DFT results

DFT-PBEsol run on Zr4AlC2Sb (space group P-6m2) finished: resistivity at 300 K = 28 μΩ cm
DFT (r2SCAN) run on RuPdZnGa (space group Pmmm) finished: resistivity at 300 K = 7 μΩ cm